{"compound": "tetragonal Cs₃MnCl₅", "space_group": "No. 140", "method": "DFT (LDA)", "largest atomic spin magnetic moment [μ_B]": 4.265}
{"compound": "Mn2CoAl", "space_group": "F-43m", "system": "-1.5% biaxial strain in the (110) plane", "method": "hybrid DFT (HSE06)", "largest atomic spin magnetic moment [μ_B]": 3.724}
{"compound": "monoclinic NiOF₃", "space_group": "No. 12", "system": "-1.6% axial strain in the [010] direction", "method": "rVV10", "largest atomic spin magnetic moment [μ_B]": 1.894, "strain energy [meV/atom]": 0.998, "axial stress under uniaxial loading (tensile positive) [GPa]": -1.601}
{"compound": "tetragonal La₂MnZnAs₂S₂", "space_group": "No. 115", "system": "-0.5% (100) biaxial strain", "method": "DFT (r2SCAN)", "largest atomic spin magnetic moment [μ_B]": 4.029}